Task: estimate the DFT-PBEsol result for hexagonal Sc₃AlN (P6₃/mmc, No. 194).
Answer: E_form -1.04 eV per atom

Task: estimate the HSE06+D3(BJ) result for Sn3TeSe5 (R3) (on the lattice of Pt3TeSe5).
Answer: computed energy gap 0.00 eV

Q: What does DFT-HSE06 give for MgCuAl (Imma) (at 20 GPa)?
A: The computed energy gap is 0.00 eV.

Q: What does PET-OMat-S (machine-learned potential) give for orthorhombic Hf₃NbNi₂ (Fmm2, No. 42) (remark: without LO-TO splitting)?
A: The highest optical phonon frequency at Γ is 254 1/cm.

Q: What does DFT-HSE06 give for MoP2 (C2/m) (at 3 GPa)?
A: The density of states within about 0.2 eV of the Fermi energy is 0.117 states/eV per atom.

Q: What does PET-OMat-S (machine-learned potential) give for AuAg4 (I4/m) (at 5 GPa)?
A: The V/N is 17.0 Å3/atom.

Q: What does DFT-PBEsol give for moissanite-6H (silicon carbide)?
A: The computed energy gap is 1.91 eV.
Measurements on it find a band gap of 3.03 eV (6H, 300 K).

Q: What does DFT-r2SCAN give for rhombohedral Cd₃Hg₂S₃Se₂ (R3m, No. 160)?
A: The lowest optical phonon frequency at Γ (imaginary shown as negative) is 17.08 1/cm and the κ_lat ⊥ c at room temperature is 1.545 W/m·K.

Task: estimate the r²SCAN+rVV10 result for trigonal HfTiS₂Se₂ (P3m1, No. 156).
Answer: density 5.490 g/cc, ⟨dNN⟩ 2.526 Å, lattice parameter along the a axis 3.597 Å, cell parameter along the c axis 24.21 Å and ⟨dNN⟩ (Hf site, 6-fold coordination) 2.585 Å

Q: What does PET-MAD-S 1.6 (machine-learned potential) give for trigonal CdZn₃S₃Te (P3m1, No. 156)?
A: The bulk modulus K is 61 GPa.

Q: What does GFN1-xTB (tight binding) give for tetragonal TiSi₄C₅ (I4̄, No. 82)?
A: The bulk modulus K is 183 GPa.

Task: estimate the DFT-r2SCAN result for tetragonal TaVSn₂ (I4mm, No. 107).
Answer: computed energy gap 0.00 eV

Q: What does DFT-HSE06 give for Lu3C (Immm)?
A: The lowest optical phonon frequency at Γ (imaginary shown as negative) is 94.17 1/cm.

Task: estimate the DFT-PBEsol result for monoclinic SrCaGe₂TeS₃ (Pm, No. 6).
Answer: bulk modulus K 36 GPa

Q: What does r²SCAN+rVV10 give for rhombohedral AlIn₃O₆ (R3, No. 146)?
A: The E_form is -2.22 eV per atom.

Q: What does DFT-PBEsol give for tetragonal PdInSb (P4/nmm, No. 129) (remark: doubtful)?
A: The Drude plasma energy ħω_p along the c axis is 4.578 eV.

Task: estimate the DFT-HSE06 result for cadmoselite (cadmium selenide) (at 0.5 gigapascals).
Answer: computed energy gap 1.59 eV
Experiment gives CdSe (hexagonal, P63mc) at ambient pressure a band gap of 1.74 eV.

Task: estimate the DFT (LDA) result for TiHf2O6 (P-31m).
Answer: V/N 11.1 Å3/atom

Q: What does DFT-HSE06 give for GeP2 (Pa-3)?
A: The density of states within about 0.4 eV of the Fermi energy is 0.169 states/eV per atom.

Task: estimate the DFT-PBEsol result for rhombohedral InGa₅BP₇ (R3m, No. 160) (remark: without LO-TO splitting).
Answer: highest optical phonon frequency at Γ 704 1/cm

Q: What does DFT-PBEsol give for Cr8N (Fm-3m)?
A: The computed energy gap is 0.00 eV.

Q: What does LDA (VWN) give for B20 nickel monosilicide (P2₁3, No. 198)?
A: The density of states within about 0.2 eV of the Fermi energy is 0.331 states/eV per atom.

Task: estimate the DFT-r2SCAN result for WC-type HfS (P-6m2) (-2.4% biaxial strain in the (11-20) plane).
Answer: density of states within about 0.2 eV of the Fermi energy 0.056 states/eV per atom, strain energy 18.84 meV per atom and mean biaxial stress (tension positive) -7.648 GPa

Q: What does GAM give for tetragonal HfPt₂Au (P4/mmm, No. 123)?
A: The V/N is 17.4 Å3/atom.

Task: estimate the DFT-PBEsol result for trigonal CsYHgF₆ (P312, No. 149) (remark: without LO-TO splitting).
Answer: highest optical phonon frequency at Γ 441 1/cm

Q: What does DFT-PBEsol give for Sc2LaBiO6 (Cc)?
A: The static εr is 36.2.

Task: estimate the PET-OMAD-S (machine-learned potential) result for hexagonal Ca₃PtAl₃Sn₂ (P6̄2m, No. 189).
Answer: bulk modulus K 63 GPa

Task: estimate the MACE-MPA-0 (machine-learned potential) result for monoclinic Sr₂HgO₂Br₂ (C2/m, No. 12).
Answer: V/N 24.5 Å3/atom

Task: estimate the DFT-PBEsol result for hexagonal Ru₂Si (P6̄2m, No. 189).
Answer: density 9.624 g/cc, ⟨dNN⟩ 2.354 Å, lattice parameter along the a axis 6.033 Å, cell parameter along the c axis 3.781 Å and avg. 1NN shell distance (Ru site) 2.628 Å
Measurements on Ru2Si (orthorhombic, Pnma) find a density of 9.75 g/cm³.

Q: What does DFT-HSE06 give for orthorhombic EuMg₂Ag (Cmcm, No. 63)?
A: The E_form is -0.21 eV per atom.

Task: estimate the mBEEF result for rhombohedral SrPb₃S₄ (R3̄m, No. 166) (uniaxial [11̄00] strain of -0.5%).
Answer: computed energy gap 1.45 eV

Q: What does B1WC give for hexagonal SrLiBi (P6₃/mmc, No. 194)?
A: The computed direct band gap is 1.392 eV.